Simulation summary

According to r2SCAN, a neutral Sn vacancy (next to 6 Se) in SnGe2SSe2 (P3m1) (36-atom cell, from the pure elements) has a defect formation energy of 0.8 eV.

At the PET-MAD-S 1.6 (machine-learned potential) level, a neutral vacancy on the O sublattice (site 4 of 4) in alpha-NbO$_2$ (48-atom cell, Nb-rich growth conditions) shows a defect formation energy of 2.2 eV.

At the PBEsol level, a neutral H interstitial defect in FeSrBaO$_4$ (Cmcm, orthorhombic) (28-atom supercell, referenced to the pure elements) shows a defect formation energy of -0.1 eV.

According to MS1, a neutral native As interstitial in Al$_7$As$_6$Sb (R3m, rhombohedral) (42-atom supercell, referenced to the pure elements) (remark: doubtful: it includes the strain energy of another functional's geometry) has a defect formation energy of 3.1 eV.

According to BLYP, a neutral Ga-on-P antisite in Ga3AlPAs3 (Pmm2) (32-atom cell, from the pure elements) (remark: doubtful: it includes the strain energy of another functional's geometry) has a defect formation energy of 2.9 eV.

According to r2SCAN+SOC, a neutral Ca vacancy (next to 12 Al and 4 Ca) in BaCa3Al8 (P3m1) (36-atom cell, from the pure elements) (remark: doubtful: it includes the strain energy of another functional's geometry) has a defect formation energy of 2.1 eV.

According to LDA, a neutral vacancy on the Te sublattice (site 1 of 3) in SnGe$_4$S$_2$Te$_3$ (Cm, monoclinic) (30-atom supercell, referenced to the pure elements) has a defect formation energy of 2.2 eV.

According to r2SCAN+D4, a neutral vacancy on the As sublattice (site 1 of 2) in B$_4$PAs$_2$Sb (R3m, rhombohedral) (32-atom supercell, referenced to the pure elements) (remark: doubtful: the cell, or its vacuum, may be too small for this result) has a defect formation energy of 4.4 eV.

At the PBEsol level, neutral antisite Ni on the Ir sublattice in Ni$_4$IrNb (F$\bar{4}$3m, cubic) (24-atom supercell, referenced to the pure elements) shows a defect formation energy of 0.5 eV.

At the r2SCAN level, neutral antisite Cu on the Ag sublattice in Zn$_2$CuAg (I$\bar{4}$m2, tetragonal) (36-atom supercell, referenced to the pure elements) shows a defect formation energy of -0.2 eV.

At the PBEsol level, neutral antisite Na on the Pd sublattice in a sheet of PdNa$_2$Cl$_6$ (36-atom supercell, referenced to the pure elements) shows a defect formation energy of 2.8 eV.

According to r2SCAN+SOC, a neutral vacancy on the Pt sublattice (next to 4 Au and 8 Pt) in AuPt$_3$ (Pmmm, orthorhombic) (32-atom cell, Pt-rich growth conditions) (remark: doubtful: it includes the strain energy of another functional's geometry) has a defect formation energy of 0.8 eV.

At the SevenNet-0 (machine-learned potential) level, a neutral vacancy on the N sublattice (next to 4 Ga) in AlGa$_5$N$_6$ (C222, orthorhombic) (24-atom supercell, referenced to the pure elements) shows a defect formation energy of 4.2 eV.

At the TM level, a neutral Re-on-Al antisite (site 5 of 6) in Re4Al11 (P-1) (30-atom cell, Re-rich) (remark: doubtful: it includes the strain energy of another functional's geometry) shows a defect formation energy of 1.4 eV.

According to r2SCAN, neutral antisite Sn on the Se sublattice (site 1 of 3) in SnSc$_6$Se$_5$ (C2/m, monoclinic) (36-atom supercell, referenced to the pure elements) has a defect formation energy of 2.2 eV.

At the BEEF-vdW level, a neutral vacancy on the Cu sublattice in In$_3$CuAgAu (C2/m, monoclinic) (36-atom supercell, referenced to the pure elements) (remark: doubtful: it includes the strain energy of another functional's geometry) shows a defect formation energy of -0.1 eV.

At the HSE06 level, a neutral Cu vacancy in Ag2CuSn (P4/mmm) (32-atom cell, from the pure elements) (remark: doubtful: it includes the strain energy of another functional's geometry) shows a defect formation energy of 0.3 eV.

According to PBEsol, a neutral vacancy on the Re sublattice in ReRb$_2$Cl$_6$ (Fm$\bar{3}$m, cubic) (36-atom supercell, referenced to the pure elements) (remark: not the ground state) has a defect formation energy of 5.7 eV.

At the LDA level, a neutral vacancy on the Te sublattice (site 1 of 4) in Ge$_8$SSe$_3$Te$_4$ (Pm, monoclinic) (32-atom supercell, referenced to the pure elements) (remark: doubtful: it includes the strain energy of another functional's geometry) shows a defect formation energy of 2.1 eV.

At the vdW-DF2 level, a neutral native Sb interstitial in In$_3$AsSb$_2$ (Cm, monoclinic) (24-atom supercell, referenced to the pure elements) (remark: doubtful: it includes the strain energy of another functional's geometry) shows a defect formation energy of 3.7 eV.

According to PET-OMat-S+D3(BJ) (machine-learned potential), a neutral H interstitial in Ga8Te4SeS3 (Pm) (32-atom cell, from the pure elements) has a defect formation energy of 0.8 eV.

According to HSE06, a neutral native Cu interstitial in Ga$_3$Cu$_4$ScO$_8$ (P2/m, monoclinic) (32-atom supercell, referenced to the pure elements) (remark: doubtful: it includes the strain energy of another functional's geometry) has a defect formation energy of 4.2 eV.

At the AM05 level, a neutral Cu interstitial defect in PbSrSe$_2$ (R$\bar{3}$m, rhombohedral) (28-atom supercell, referenced to the pure elements) (remark: doubtful: it includes the strain energy of another functional's geometry) shows a defect formation energy of 2.2 eV.

According to r2SCAN, a neutral O interstitial in Ti6Ga2O (Fm-3m) (36-atom cell, from the pure elements) has a defect formation energy of -3.1 eV.

At the PBEsol level, neutral antisite Nb on the Zr sublattice in Ru$_2$NbZr (P4/mmm, tetragonal) (32-atom supercell, referenced to the pure elements) shows a defect formation energy of 0.9 eV.

At the r2SCAN-L level, a neutral Ga vacancy in ZrNi4Ga (F-43m) (24-atom cell, from the pure elements) shows a defect formation energy of 1.6 eV.

According to PBEsol, a neutral Sn vacancy in CrRh6Sn (P4/mmm) (32-atom cell, from the pure elements) has a defect formation energy of 3.8 eV.

At the HSE06 level, a neutral La vacancy in La6UO12 (R-3) (38-atom cell, from the pure elements) (remark: doubtful: it includes the strain energy of another functional's geometry) shows a defect formation energy of 14.6 eV.

According to r2SCAN, neutral antisite Ti on the Ir sublattice in IrTiSi (P31m, trigonal) (27-atom supercell, referenced to the pure elements) has a defect formation energy of 1.1 eV.

According to r2SCAN+D3(BJ), a neutral native Si interstitial in Re$_7$U$_4$Si$_6$ (Im$\bar{3}$m, cubic) (34-atom supercell, referenced to the pure elements) has a defect formation energy of 3.4 eV.

According to PBEsol, a neutral vacancy on the Sn sublattice in SnMg$_2$SiN$_4$ (P222$_1$, orthorhombic) (32-atom supercell, referenced to the pure elements) has a defect formation energy of 8.0 eV.

At the vdW-DF-cx level, a neutral vacancy on the Al sublattice (site 1 of 5) in Al$_7$CuY$_2$ (P4mm, tetragonal) (30-atom supercell, referenced to the pure elements) (remark: doubtful: it includes the strain energy of another functional's geometry) shows a defect formation energy of 0.6 eV.